Compound & Space group & Method & Result \\
\hline
SrAgIn$_4$ & Cmcm, orthorhombic & r2SCAN meta-GGA & net moment 0.00 μB per atom \\
hexagonal perovskite Ba$_5$Nb$_4$O$_{15}$ & - & r²SCANh & energy of formation -3.22 eV per atom \\